Calculated properties

Q: What does r2SCAN give for a complex of N in an interstitial position and H in an interstitial position in silicon (Si) (charge 0, C1 symmetry, local vibrational mode: the highest of 4, mainly a stretch of N-H) (remark: the structure may be metastable in r2SCAN)?
A: The H→D isotope shift of the defect's harmonic vibrational frequency is -912.6 cm-1, the harmonic H/D frequency ratio with the defect's H replaced by D is 1.370 and the harmonic wavenumber shift Δν for ¹⁵N-for-¹⁴N substitution at the defect's nitrogen atom is -7.2 cm-1.

Task: estimate the r2SCAN-D4//ωB97X-D3(BJ) result for the gas-phase dissociation GeF(NH2)2 → GeF(NH2) + NH2 (remark: not checked against measurements).
Answer: bond dissociation energy D_0 1.40 eV

Task: estimate the HSE06 result for Cr on Zr's site in monoclinic ZrO2 [P21/c] (net spin 1 μB at charge +1 and 2 μB at charge 0) (remark: such values missed their lab check).
Answer: lattice relaxation energy in charge state +1, starting from the relaxed structure of charge state 0 1.09 eV, Huang–Rhys factor S for relaxation in charge state +1 from the geometry of charge state 0 28, effective vibrational energy ħΩ of the charge +1 state along the +1/0 configuration coordinate 34 meV, lattice relaxation energy in charge state 0, starting from the relaxed structure of charge state +1 1.29 eV, Huang–Rhys factor S for relaxation in charge state 0 from the geometry of charge state +1 35 and effective vibrational energy ħΩ of the charge 0 state along the +1/0 configuration coordinate 32 meV

Q: What does r2SCAN + T-matrix give for S replacing O in rutile germanium dioxide (uncharged) (remark: not checked against measurements)?
A: The resonance frequency for phonon scattering is 3.0 THz.

Q: What does ωB97M-V//ωB97X-D3(BJ) give for the gas-phase dissociation Sn(SiMe3)Cl3⁻ → SnCl3 + SiMe3⁻ (remark: not checked against measurements)?
A: The reaction energy for dissociation at 0 K is 3.82 eV.

Task: estimate the r2SCAN+rVV10//rev-vdW-DF2 result for CH* on the Si-terminated hexagonal MoSi2(10-11) surface (remark: the same calculation in rev-vdW-DF2 missed its lab check).
Answer: formation energy referenced to gas-phase CH4 and H2 0.98 eV

Q: What does HSE06-D3(BJ)//r2SCAN+rVV10 give for an inhibitor layer of (dimethylamino)trimethylsilane (bound by SiMe3(NMe2) → SiC3H9* + C2H6N*, opening a bond of the surface) on dehydrated amorphous SiO2 with 1.4 free OH groups per nm² and strained, exposed Si atoms (surface cell area 1.45 nm²) (remark: r2SCAN+rVV10 missed its lab check on layers' densities and losses; one more molecule would fit; one patch of a glass that a learned potential made; the slab has a lower form)?
A: The saturated surface coverage, with filling stopped when sites run out or the energy gain per further molecule is more than 1.0 eV below that of the first is 0.7 molecules per nm².

Task: estimate the r2SCAN + SOC + Boltzmann transport with a constant mean free path result for La4C2Br5 [Immm] (r²SCAN geometry, a < b < c setting) (remark: not checked against measurements; without dispersion, so weakly bound layers or chains may lie too far apart).
Answer: orbital MR (B ⊥ I, Bλ = 100 T nm, three-axis average) 0.86 %, orbital MR (B ⊥ I, Bλ = 1000 T nm, three-axis average) 51 %, longitudinal orbital magnetoresistance Δρ/ρ at Bℓ = 100 T nm, averaged over three axes 0.42 % and longitudinal orbital magnetoresistance Δρ/ρ at Bℓ = 1000 T nm, averaged over three axes 9.5 %

Q: What does B3LYP-D4/C-PCM with no outer waters give for the aqueous [Cu(NH2OH)(H2O)3]⁺ ion (roughly seesaw, singlet, ligand bound by 1 amine N, protonated at O on N; ligand, in any protonation state: hydroxylamine)?
A: The maximum harmonic vibrational wavenumber is 3844 cm-1.

Q: What does CCSD(T)//ωB97X-D3(BJ) give for the gas-phase dissociative ionization e⁻ + BMeEt → BEt + CH3⁺ + 2 e⁻ (remark: not checked against measurements)?
A: The 0 K thermochemical limit for the reaction is 12.91 eV.

Task: estimate the r2SCAN+rVV10 result for the reaction Si-C + HCl → Si-Cl + H-C of one molecule with one Si-C bond in organosilicate glass (SiCOH) with 25% of its bridges as Si-CH2-Si (Si32C16O48H32 model) (pre-reaction complex at one representative 1.84 Å Si–C bond, attacked Si coordinated by 3 O and 1 C, leaving C by 2 H and 2 Si at 105°, 106° and 132° to that bond) (remark: the glass is a bond-switching model).
Answer: Si–C distance (attacked atom to leaving atom) 1.84 Å, distance between the attacked Si and the Cl of the molecule 4.73 Å, d(Cl_molecule–H_transferred) 1.29 Å and distance of the transferred hydrogen atom from the leaving carbon atom 3.90 Å

Task: estimate the scalar-relativistic r2SCAN result for the isolated neutral Cr–Br diatomic system (energies in the center-of-mass system, collision at zero impact parameter, lowest state found) (remark: not checked against measurements).
Answer: minimum internuclear distance at a collision energy of 1000 eV 0.555 Å and minimum internuclear distance at a collision energy of 3000 eV 0.3871 Å